DFT results

We ran r2SCAN+rVV10 on a C atom (in a molecule with no bond to the surface; bonded to H and 2 N) of intact adsorbed imidazole on α-cristobalite SiO2(101) slab terminated by 2.4 Me3SiO and 2.4 OH groups per nm² of surface (areal coverage of 0.61 per square nanometer) (remark: one of several forms of this termination) and found that its C–H bond length is 1.08 Å, its d_min(C–N) is 1.32 Å, its longest C-N bond distance is 1.35 Å and its height along the surface normal, measured from the adsorbate-free slab's topmost heavy atom is -1.6 Å.